First-principles data

| compound | space group | case | functional | result | experiment |
|---|---|---|---|---|---|
| tetragonal Ca₈Sb₅Te | I-4 | - | r2SCAN+rVV10 | states at the Fermi level per eV per atom of its element (Ca 3d) 0.19; states at the Fermi level per eV per atom of its element (Sb 5s) 0.003; states at the Fermi level per eV per atom of its element (Sb 5p) 0.89; states at the Fermi level per eV per atom of its element (Te 5s) 0.003; states at the Fermi level per eV per atom of its element (Te 5p) 0.13 | - |
| Ca3GaGe3 | Imm2 | - | r²SCAN | permittivity at 633 nm (ε1) 8.1; permittivity at 633 nm (ε2) 7.9 | - |
| NaTl3Cu4Te2O12 | C2/m | - | r2SCAN+U | electrons per atom (filled shells, Te 5s) 0.7; band centre from the valence band top (filled shells, Te 5s) -9.68 eV; electrons per atom (filled shells, Te 5p) 1.3; band centre from the valence band top (filled shells, Te 5p) -5.60 eV; electrons per atom (filled shells, O 2p) 5.0; band centre from the valence band top (filled shells, O 2p) -2.93 eV | - |
| C17H8Br2F4O2 | P-1 | - | r2SCAN+rVV10 | distance to the next valence band 0.13 eV | - |
| orthorhombic CsK₄Br₅ | Immm | - | r2SCAN+rVV10 | mean Bader charge (Cs) 0.81 e; mean Bader charge (K) 0.84 e; mean Bader charge (Br) -0.84 e | - |
| tetragonal W₂RuB₂ | P4/mnc | Mössbauer hyperfine parameters of 99Ru | r²SCAN | isomer shift against Ru metal (Ru) -0.13 mm/s; quadrupole coupling (Ru) -0.02 mm/s; field gradient Vzz (Ru) -0.31 ×10²¹ V/m²; field gradient's asymmetry (Ru) 0.00 | - |
| CsGdMnS3 | Cmcm | - | r2SCAN+rVV10 | nearest neighbours (Mn–S) 2.35 Å; nearest neighbours (Gd–S) 2.78 Å; nearest neighbours (Cs–S) 3.52 Å | - |
| tetragonal RbMgBrCl₂ | P4/mmm | - | r2SCAN+rVV10 | distance to the next valence band 0.00 eV | - |
| tetragonal Cs₃Sr₂Cl₇ | I4/mmm | - | r2SCAN+rVV10 | electron mass (in the ab plane) 0.43 m_e; electron mass (along c) 0.52 m_e | - |
| magnetoplumbite-type SrFe₁₂O₁₉ | - | - | r2SCAN+U | energy above hull 1 meV/atom; density 5.07 g/cm³ | density = 5.11 g/cm³ (magnetoplumbite (M-type), 298 K, theoretical density from cell dimensions) |
| monoclinic NaYVO₄F | C2/m | - | r²SCAN | volume 13.2 Å³ per atom | - |
| monoclinic Rb₃K₂IO₆ | C2/m | - | r²SCAN | elastic constant (C44) 6.3 GPa; elastic constant (C55) 24.7 GPa; elastic constant (C66) 21.2 GPa; elastic constant (C15) 9.9 GPa; elastic constant (C25) -3.6 GPa; elastic constant (C35) 4.4 GPa | - |
| monoclinic Mg₂GaAs | Cm | - | r²SCAN | mean Bader basin volume (Mg) 7.3 Å³; mean Bader basin volume (Ga) 27.7 Å³; mean Bader basin volume (As) 44.6 Å³ | - |
| orthorhombic MgCo₂Mn₂O₈ | Imm2 | - | r2SCAN+U | distance to the next valence band of its spin 0.06 eV | - |
| tetragonal Nb₂Fe | I4/mcm | - | r²SCAN | nearest neighbours (Fe–Fe) 2.48 Å; nearest neighbours (Nb–Fe) 2.64 Å | - |
| trigonal Tl₃AgMn₂Cl₈ | P-3m1 | - | r2SCAN+U+rVV10 | field gradient Vzz (Ag) -3.02 ×10²¹ V/m²; field gradient's asymmetry (Ag) 0.00; field gradient Vzz (Mn) -3.23 ×10²¹ V/m²; field gradient's asymmetry (Mn) 0.00; quadrupole coupling size (Mn) 25.8 MHz; highest NQR line (Mn) 7.73 MHz | - |
| trigonal NaAgGeF₆ | P-31c | - | r²SCAN | volume 14.0 Å³ per atom | - |
| AuZrTe2 | Amm2 | - | r2SCAN+rVV10 | nearest neighbours (Au–Te) 2.85 Å; nearest neighbours (Au–Zr) 2.89 Å | - |
| monoclinic CaY₅Sb₆ | C2/m | - | r2SCAN+rVV10 | mean Bader basin volume (Ca) 14.5 Å³; mean Bader basin volume (Y) 16.9 Å³; mean Bader basin volume (Sb) 43.3 Å³ | - |
| rhombohedral Cs₂Cu₃SnF₁₂ | R-3m | - | r2SCAN+U | nearest neighbours (Cu–F) 1.90 Å; nearest neighbours (Sn–F) 1.98 Å; nearest neighbours (Cs–F) 3.10 Å | - |
| orthorhombic RbZnNpS₃ | Cmcm | - | r2SCAN+rVV10 | formation energy -1.59 eV per atom | - |
| trigonal Bi₄InSe₇ | P-3m1 | - | r2SCAN+rVV10 | electrons per atom (filled shells, Se 4p) 4.5; band centre from the Fermi level (filled shells, Se 4p) -3.32 eV | - |
| CaMgAu2Al | I-4m2 | - | r²SCAN | colour CIELAB (L*) 89; colour CIELAB (a*) 1; colour CIELAB (b*) 9; colour CIELAB (C*) 9 | - |
| MnPd5P | P4/mmm | - | r²SCAN | field gradient Vzz (Mn) -0.13 ×10²¹ V/m²; field gradient's asymmetry (Mn) 0.00; quadrupole coupling size (Mn) 0.998 MHz; highest NQR line (Mn) 0.299 MHz; field gradient Vzz (P) 0.57 ×10²¹ V/m²; field gradient's asymmetry (P) 0.00 | - |